compound & symmetry & system & functional & result & observed \\
\hline
tetragonal CeOSe & P4/nmm & - & r²SCAN & calculated density 7.17 g/cm^3; signed distance to the hull of all other phases (positive above) -13 meV atom⁻¹; crystal binding energy relative to isolated atoms 5.98 eV/atom & - \\
cubic strontium manganese iron oxide Sr$_2$MnFeO$_6$ & Fm$\bar{3}$m & - & r2SCAN+U & calculated density 5.57 g/cm^3; signed distance to the hull of all other phases (positive above) 26 meV atom⁻¹; density of states at the Fermi energy 0.31 per eV per atom & - \\
orthorhombic lutetium zirconium fluoride LuZrF$_7$ & P2$_1$2$_1$2 & - & r²SCAN & calculated density 5.16 g/cm^3; crystal binding energy relative to isolated atoms 5.98 eV/atom & - \\
monoclinic titanium oxyfluoride (TiOF$_2$) & C2 & - & r2SCAN+rVV10 & calculated density 3.42 g/cm^3; crystal binding energy relative to isolated atoms 5.96 eV/atom & TiOF2 (cubic, Pm-3m): density 3.09 g/cm³ (X-ray diffraction) \\
Cu3Au-type ZrIr$_3$ & - & - & r²SCAN & calculated density 17.92 g/cm^3; signed distance to the hull of all other phases (positive above) -129 meV atom⁻¹; crystal binding energy relative to isolated atoms 7.57 eV/atom; density of states at the Fermi energy 0.63 per eV per atom & - \\
trigonal barium strontium mercury fluoride BaSrHgF$_6$ & P3m1 & - & r²SCAN & calculated density 5.97 g/cm^3; signed distance to the hull of all other phases (positive above) 29 meV atom⁻¹; crystal binding energy relative to isolated atoms 4.38 eV/atom & - \\
monoclinic TlNbOBr$_4$ & C2 & - & r2SCAN+rVV10 & calculated density 5.55 g/cm^3; signed distance to the hull of all other phases (positive above) -24 meV atom⁻¹; crystal binding energy relative to isolated atoms 3.97 eV/atom & - \\
tetragonal intermetallic YRe$_4$Al$_8$ & I4/mmm & - & r²SCAN & calculated density 8.30 g/cm^3; signed distance to the hull of all other phases (positive above) 2 meV atom⁻¹; crystal binding energy relative to isolated atoms 5.26 eV/atom; density of states at the Fermi energy 0.32 per eV per atom & - \\
matlockite-type strontium fluorobromide & - & - & vdW-DF3-opt2 & calculated density 4.81 g/cm^3; signed distance to the hull of all other phases (positive above) -67 meV atom⁻¹ & - \\
hexagonal Rh$_6$B$_6$H & P$\bar{6}$2m & no spin & r²SCAN & calculated density 9.20 g/cm^3; crystal binding energy relative to isolated atoms 5.79 eV/atom; density of states at the Fermi energy 0.139 per eV per atom & - \\
CaInAlTe4 & P4/nbm & - & r2SCAN+rVV10 & calculated density 4.98 g/cm^3; signed distance to the hull of all other phases (positive above) 13 meV atom⁻¹; crystal binding energy relative to isolated atoms 3.54 eV/atom & - \\
DyCuAs2 & P4/nmm & - & r²SCAN & calculated density 8.42 g/cm^3; signed distance to the hull of all other phases (positive above) -30 meV atom⁻¹; density of states at the Fermi energy 0.19 per eV per atom & - \\
La4NiN & Cmc21 & - & r²SCAN & calculated density 6.45 g/cm^3; signed distance to the hull of all other phases (positive above) 68 meV atom⁻¹; crystal binding energy relative to isolated atoms 4.76 eV/atom; density of states at the Fermi energy 0.76 per eV per atom & - \\
orthorhombic sodium palladium arsenide Na$_2$PdAs$_2$ & Cmcm & - & r2SCAN+rVV10 & calculated density 4.50 g/cm^3; signed distance to the hull of all other phases (positive above) 32 meV atom⁻¹; crystal binding energy relative to isolated atoms 3.07 eV/atom & - \\
tetragonal intermetallic LuTa$_7$Ru$_2$ & P4/mmm & no spin & r²SCAN & calculated density 15.51 g/cm^3; crystal binding energy relative to isolated atoms 7.51 eV/atom; density of states at the Fermi energy 0.873 per eV per atom & - \\
tetragonal Th$_2$Zn$_4$Sb$_3$N$_2$ & I4/mmm & - & r²SCAN & calculated density 7.90 g/cm^3; crystal binding energy relative to isolated atoms 3.97 eV/atom; density of states at the Fermi energy 0.198 per eV per atom & - \\
CsCl-type IrGa & - & - & r²SCAN & calculated density 15.69 g/cm^3; crystal binding energy relative to isolated atoms 5.41 eV/atom; density of states at the Fermi energy 0.26 per eV per atom & - \\
Cs2PaF7 & C2/c & - & r²SCAN & calculated density 5.67 g/cm^3; signed distance to the hull of all other phases (positive above) -39 meV atom⁻¹; crystal binding energy relative to isolated atoms 5.16 eV/atom & - \\
tetragonal CuGaSiTe$_4$ & I$\bar{4}$ & - & r2SCAN+rVV10 & calculated density 5.52 g/cm^3; signed distance to the hull of all other phases (positive above) 3 meV atom⁻¹; crystal binding energy relative to isolated atoms 3.36 eV/atom & CuGaSiTe4 (tetragonal): density 5.32 g/cm³ (experimental density) \\
UCu2Sn2 & P4/nmm & - & r²SCAN & calculated density 9.71 g/cm^3; signed distance to the hull of all other phases (positive above) 25 meV atom⁻¹; crystal binding energy relative to isolated atoms 4.12 eV/atom; density of states at the Fermi energy 0.55 per eV per atom & - \\
tetragonal intermetallic LiSrHfPd & P4/nmm & - & r²SCAN & calculated density 6.46 g/cm^3; crystal binding energy relative to isolated atoms 3.77 eV/atom; density of states at the Fermi energy 0.451 per eV per atom & - \\
rock-salt calcium sulfide & Fm$\bar{3}$m & - & r²SCAN & calculated density 2.59 g/cm^3; signed distance to the hull of all other phases (positive above) -399 meV atom⁻¹; crystal binding energy relative to isolated atoms 4.98 eV/atom & density 2.58 g/cm³ (oldhamite, 298 K), cohesive energy 222 kcal/mol \\
tetragonal intermetallic Os$_2$AuAl$_3$ & P4/mmm & - & r²SCAN & calculated density 12.84 g/cm^3; signed distance to the hull of all other phases (positive above) 0 meV atom⁻¹; crystal binding energy relative to isolated atoms 5.56 eV/atom; density of states at the Fermi energy 0.25 per eV per atom & - \\
Li5HO2 & Imm2 & - & r²SCAN & calculated density 1.54 g/cm^3; signed distance to the hull of all other phases (positive above) 47 meV atom⁻¹ & - \\